First-principles data

crystal  space group  system  functional  mean distance from N to 3 Si neighbours (for the defect's N, 64-site cell, one k-point) [Å]  net spin moment [μB]
diamond cubic Si  Fd-3m  Sn on Si's site next to interstitial N, charge -1, Cs symmetry  r2SCAN  1.748  0